Calculated properties

| Formula | Symmetry | System | Theory | Remark | Result |
|---|---|---|---|---|---|
| sinoite (disilicon dinitride oxide) | - | pair made of Si-site Al and Si-site B | PBE0 | - | complex binding energy (Al_Si⁰ + B_Si⁺ ⇌ (Al_Si-B_Si)⁺, energy released on pairing) 0.39 eV; complex binding energy (Al_Si⁰ + B_Si⁰ ⇌ (Al_Si-B_Si)⁰, energy released on pairing) 0.59 eV; complex binding energy (Al_Si⁻ + B_Si⁰ ⇌ (Al_Si-B_Si)⁻, energy released on pairing) 0.41 eV; complex binding energy (Al_Si⁻ + B_Si⁻ ⇌ (Al_Si-B_Si)²⁻, energy released on pairing) -0.64 eV |
| Mg₂NbN₃ | C2/c, #15 | N-site C, site 8f at 0.16 0.43 0.07, in the growth that favours it most | r2SCAN with HSE06 band edges | further charges may be stable | energy of defect formation with the Fermi level at the gap centre 1.73 eV |
| Mn₀.₅Rh₀.₅Sn₂ | I4/mcm, #140 | random mixed crystal | r²SCAN | - | formation energy from the elements -0.16 eV atom⁻¹ |
| trigonal potassium hexafluorogermanate | - | (01-11) surface, top layer 2 F, then F, from the bulk band edges | HSE06 | - | EA 1.91 eV |
| 9R-BaMnO3 | R-3m | (10-11) surface, ending in half a plane of BaO over Ba | r2SCAN+U | - | occupied surface-state level above the bulk VBM 0.15 eV; bulk CBM minus lowest unoccupied surface-state energy 0.58 eV; azimuthally averaged tensile surface stress 0.7 N/m |
| reidite (ZrSiO4) | I41/a | interstitial Zr, in the growth that favours it most | r2SCAN with HSE06 band edges | further charges may be stable | energy of defect formation with the Fermi level at the gap centre 3.38 eV |
| C28H24CoN4O10 | P-1 | (101) surface, ending in H over H2O (out of H3O), H2O (out of H2ON), CON (out of C2ON), C, CH (out of CH2O) and C, from the bulk band edges | HSE06 | - | VBM depth below vacuum 6.47 eV |
| SrZrO3 | Cmcm | (001) surface, ending in Sr2O2 over O, from the bulk band edges | r²SCAN | - | VBM depth below vacuum 4.30 eV |